Computed values

V-doped 2H-WS2 (P63/mmc) with 4.17% of W sites substituted (7.7×10²⁰ cm⁻³) (ordered uncharged dopants in a bulk layered crystal, r2SCAN+rVV10-optimized lattice of the undoped material, spin-orbit effects ignored) was studied in r2SCAN on r2SCAN+rVV10 geometries (remark: the same calculation in HSE06 missed its lab check), where its calculated doping-induced change in the separation of the host-like conduction and valence band edges equals -0.054 eV. Within TASK on r2SCAN geometries, SiGe (F-43m) with Al replacing 3.7% of the Ge atoms (8.7×10²⁰ cm⁻³) (long-range-ordered alloy, regularly spaced neutral dopants, constrained to the pristine r2SCAN cell, no SO coupling) (remark: the same calculation in HSE06 missed its lab check) is found to have a calculated doping-induced change in the separation of the host-like conduction and valence band edges of -0.073 eV. SiGe (F-43m) with B on 3.7% of the Si sites (8.7×10²⁰ cm⁻³) (ordered alloy, periodic array of neutral dopants, at the undoped r2SCAN lattice, no spin-orbit coupling) was studied in HSE06 on r2SCAN geometries (remark: this method missed its lab check), where its calculated doping-induced change in the separation of the host-like conduction and valence band edges equals -0.050 eV. Within r²SCAN, Si3Ge (P-4m2) with P on 4.17% of the Si sites (1.5×10²¹ cm⁻³) (ordered alloy, periodic array of neutral dopants, site beside 4 Si, at the undoped r2SCAN lattice, site symmetry -42m, no spin-orbit coupling) (remark: the same calculation in HSE06 missed its lab check; another form is close in energy, and other methods may prefer it) is found to have a calculated doping-induced change in the separation of the host-like conduction and valence band edges of 0.057 eV. Within r²SCAN, InP (F-43m) with Si replacing 3.7% of the P atoms (7.3×10²⁰ cm⁻³) (periodic impurity array (q = 0), undoped r2SCAN+rVV10 latt. params., w/o SOC) (remark: the same calculation in HSE06 missed its lab check) is found to have a calculated doping-induced change in the separation of the host-like conduction and valence band edges of -0.110 eV. Within r²SCAN, 4H-SiC (P63mc) with P on 2.08% of the Si sites (1.0×10²¹ cm⁻³) (periodic array of neutral dopants, site beside 4 C (quasi-cubic), at the undoped r2SCAN lattice, site symmetry 3m, no spin-orbit coupling) (remark: the same calculation in HSE06 missed its lab check; another form is close in energy, and other methods may prefer it) is found to have a calculated doping-induced change in the separation of the host-like conduction and valence band edges of -0.011 eV. P6_3mc ZnO with a substitutional Mo_Zn concentration of 8.8×10²⁰ cm⁻³ (2.08% of Zn sites) (non-SOC calculation, ordered array of neutral impurities, host at its undoped r2SCAN lattice constants) was studied in TASK on r2SCAN geometries (remark: the same calculation in HSE06 missed its lab check), where its calculated doping-induced change in the separation of the host-like conduction and valence band edges equals -0.071 eV. Within LAK on r2SCAN geometries, SiGe (F-43m) with Al replacing 3.12% of the Ge atoms (7.3×10²⁰ cm⁻³) (long-range-ordered alloy, regularly spaced neutral dopants, constrained to the pristine r2SCAN cell, no SO coupling) (remark: the same calculation in HSE06 missed its lab check) is found to have a calculated doping-induced change in the separation of the host-like conduction and valence band edges of -0.050 eV. Hf-doped SnO2 (P42/mnm, 4.17% of Sn sites substituted, 1.1×10²¹ cm⁻³) (non-SOC calculation, ordered array of neutral impurities, host at its undoped r2SCAN lattice constants) was studied in LAK on r2SCAN geometries (remark: the same calculation in HSE06 missed its lab check), where its calculated doping-induced change in the separation of the host-like conduction and valence band edges equals 0.149 eV. indium-doped germanium (Fd-3m) with a substitutional dopant concentration of 6.8×10²⁰ cm⁻³ (1.56 at.%) (periodic neutral impurities, r2SCAN lattice of the undoped host, spin-orbit coupling neglected, conduction band minimum taken at the L point) was studied in r²SCAN (remark: the same calculation in HSE06 missed its lab check; the band edge that is followed isn't the host's outermost in this method), where its calculated doping-induced change in the separation of the host-like conduction and valence band edges equals -0.070 eV. Within r²SCAN, Ge (Fd-3m) with Te on 1.56% of the Ge sites (6.8×10²⁰ cm⁻³) (periodic array of neutral dopants, at the undoped r2SCAN lattice, no spin-orbit coupling, conduction band edge taken at L) (remark: the same calculation in HSE06 missed its lab check; the band edge that is followed isn't the host's outermost in this method) is found to have a calculated doping-induced change in the separation of the host-like conduction and valence band edges of -0.009 eV. Ge-substituted beta-Ga2O3 (C2/m, Ga-site fraction 2.5%, dopant concentration 9.5×10²⁰ cm⁻³) (ordered array of neutral impurities, 4 nearest-neighbor O, pure host's r2SCAN lattice, local symmetry Cs, spin-orbit coupling neglected) was studied in HSE06 on r2SCAN geometries (remark: this method missed its lab check; another form is close in energy, and other methods may prefer it), where its calculated doping-induced change in the separation of the host-like conduction and valence band edges equals -0.168 eV. Within TASK on r2SCAN geometries, 4H-SiC (P63mc) with Ga on 2.08% of the Si sites (1.0×10²¹ cm⁻³) (periodic array of neutral dopants, site beside 4 C (hexagonal), at the undoped r2SCAN lattice, site symmetry 3m, no spin-orbit coupling) (remark: the same calculation in HSE06 missed its lab check; another form is close in energy, and other methods may prefer it) is found to have a calculated doping-induced change in the separation of the host-like conduction and valence band edges of -0.011 eV. Within TASK on r2SCAN geometries, In2O3 (Ia-3) at a substitutional Sn doping level of 1.9×10²¹/cm³ (6.25% of In positions) (neutral dopant in a periodic supercell, site coordinated by 6 O, undoped r2SCAN lattice parameters, site symmetry -3, without SOC) (remark: the same calculation in HSE06 missed its lab check; another form is close in energy, and other methods may prefer it) is found to have a calculated doping-induced change in the separation of the host-like conduction and valence band edges of -0.149 eV. Within HSE06 on r2SCAN geometries, Y-doped InGaZnO4 (R3m, 25% of Ga sites substituted, 3.1×10²¹ cm⁻³) (crystalline, separate Ga and Zn layers, periodic dopants (q = 0), undoped r2SCAN cell, w/o SOC) (remark: this method missed its lab check) is found to have a calculated doping-induced change in the separation of the host-like conduction and valence band edges of 0.165 eV. Within TASK on r2SCAN geometries, nitrogen-doped 3C-SiC (F-43m) with [N_C] = 7.6×10²⁰ cm⁻³ (1.56% of that sublattice) (non-SOC calculation, ordered array of neutral impurities, host at its undoped r2SCAN lattice constants) (remark: the same calculation in HSE06 missed its lab check) is found to have a calculated doping-induced change in the separation of the host-like conduction and valence band edges of -0.025 eV.